DFT results

vacant O site in a stack of (010)-oriented monoclinic HfO2 between TiN(001) contacts with 7.5×10¹⁴ more O atoms per cm², within the monoclinic HfO2 layer, d = 4.6 Å from the electrode's outermost plane, interface 1, 4 Hf neighbours, 9.4×10¹³ cm^-2 / r2SCAN meta-GGA (remark: one site in one model; only metastable here) / charge state at the electrode's Fermi level 1 e / number of Bader electrons that the electrode gains from the defect 0.36 / shortest distance across the vacancy, Hf-Hf 3.36 Å
Cl_O in a-Al2O3 between molybdenum electrodes with (110) surfaces, 9.0 angstrom from the electrode's outer atomic plane at interface no. 2, inside non-crystalline Al2O3, bonding partners 3 Al, 8.9×10¹³ per square centimetre / r2SCAN meta-GGA (remark: one site in one model; the defect moves or rebonds away from this site) / charge state at the electrode's Fermi level 1 e / number of Bader electrons that the electrode gains from the defect 0.30 / Bader charge of the Cl atom -0.84 e / length of the Cl atom's shortest bond, to Al 2.24 Å
substitutional N at the O site in an amorphous ZrO2 stack between TiN(001) electrodes with 5.2 extra O/nm², 9.7 angstrom from the electrode's outer atomic plane at interface no. 2, inside non-crystalline ZrO2, bonding partners 4 Zr, 8.6×10¹³ per square centimetre / HSE06 hybrid DFT (remark: one site in one model; the defect moves or rebonds away from this site) / charge state at the electrode's Fermi level -1 e / number of Bader electrons that the electrode gains from the defect -0.33 / length of the N atom's shortest bond, to Zr 2.08 Å / Bader charge of the N atom -1.73 e
interstitial O in a stack of amorphous SiO2 between Ru(0001) electrodes with 1.1 more O per nm², 9.4 Å from the electrode's outer plane at interface 1, in the amorphous SiO2, 10.5×10¹³ per cm² / LAK (remark: one site in one model) / charge state at the electrode's Fermi level -1 e / number of Bader electrons that the electrode gains from the defect -0.58 / Bader charge of the O atom -1.67 e